When CaZn3Ga (No. 107) is calculated with MACE-MPA-0 (machine-learned potential), the cell volume per atom is 19 Å^3/atom. When a neutral Sr interstitial in Sr3PtPd8 (C2/m) (36-atom cell, from the pure elements) is calculated with r²SCAN (remark: doubtful), the formation energy E_f is 1.9 eV. We ran GGA-PBEsol on CaLaCuTe3 (P21/m) and found that its calculated energy band gap is 0.3 eV. We ran MACE-MPA-0 (machine-learned potential) on Cu4Zn2SnGeSe8 (No. 38) and found that its heat of formation is -0.4 eV per atom. We ran HSE on Si on the Cu site (SiCu) in stannite-type Cu2ZnSnSe4 (12.5% Si-doped) and found that its calculated HOMO-LUMO energy gap ΔEHL is 0.000 eV. We ran r²SCAN on a neutral Ga monovacancy (VGa) in La3GaO (No. 123) (25-atom supercell) and found that its avg. 1NN radial relaxation around the defect (+ outward, − inward) is -0.079 Å and its largest atomic shift in the host crystal is 0.099 Å. When a W5Ag2(100) slab (No. 12) (film thickness 9.2 Å) is calculated with PET-OMAD-S (machine-learned potential), the E_surf is 1.7 J/m^2. When the (110) surface of La4PdAg3 (P4/mmm) (13.2 Å film) is calculated with AM05, the calculated energy band gap is 0.0 eV. When Sb substituting for V in Ta2VO6 (P42/mnm) (1 in 4) is calculated with BEEF-vdW (remark: not the ground state; doubtful: the moment doesn't fit the electron count, so bands are partly filled on this k-mesh), the net spin magnetization integrated over the cell is 8.67 Bohr magnetons and the maximum site-projected spin moment is 2.428 Bohr magnetons. We ran GGA-PBEsol on Zn4SSe3 (Cm) and found that its lattice parameter a is 6.818 Å, its unit-cell parameter b is 3.940 Å, its cell parameter along the c axis is 13.06 Å, its density ρ is 5.098 g/cm^3, its mean NN distance is 2.393 Å and its mean separation ⟨d⟩ between selenium and its 4 closest neighbors is 2.429 Å. When a thin (001)-oriented layer of NiAu2 (thickness ≈ 13 Å) is calculated with GGA-PBEsol, the lattice parameter a is 2.828 Å, the unit-cell parameter b is 9.360 Å, the mean NN distance is 2.554 Å and the distance between the outermost atomic planes is 11.95 Å. When a LaRh2B2N(100) slab (No. 139) (film thickness 5.8 Å) is calculated with r²SCAN, the mean NN distance is 1.891 Å, the distance between the top and bottom atomic planes of the slab is 3.794 Å and the shortest nearest-neighbor distance is 1.404 Å. We ran r²SCAN on HfPt2Ag (No. 123) and found that its lattice parameter a is 3.438 Å and its cell parameter along the c axis is 5.743 Å. When the (11-20) surface of Co5Cu (P-6m2) (7.4 Å film) is calculated with HISS (remark: doubtful: the run may have ended in a false, metastable or unconverged electronic or spin state), the work function is 4.4 eV. We ran r²SCAN on BeZn3HgTe5 (P1) and found that its cell volume per atom is 28 Å^3/atom. We ran mBEEF on GdNbO4 (C2/c) and found that its maximum site-projected spin moment is 6.823 Bohr magnetons.